Calculated properties

C7H14BrNO (space group P-1); r2SCAN+rVV10; N quadrupolar coupling constant CQ (absolute value) 1.28 MHz; frequency of the uppermost N NQR line 1.05 MHz; Vzz(Br) 6.12 ×10²¹ V/m²; η of the EFG at Br 0.24; Br quadrupolar coupling constant CQ (absolute value) 45.7 MHz; frequency of the uppermost Br NQR line 23.1 MHz